{"formula": "TaTi₂HfN₄", "sg": "I4/mmm", "case": "pair: Hf Ta", "xc": "PET-MAD, in a cluster expansion on structures that the potential relaxed and DFT didn't", "share of antisites at 1000 K by a learned potential's cluster expansion [%]": 50, "ordering energy by a learned potential's cluster expansion [meV per atom]": -7}
{"formula": "SrLa2Se2S2", "sg": "I212121", "case": "pair: S Se", "xc": "PET-MAD, in a cluster expansion on structures that the potential relaxed and DFT didn't", "share of antisites at 1000 K by a learned potential's cluster expansion [%]": 50, "ordering energy by a learned potential's cluster expansion [meV per atom]": -5}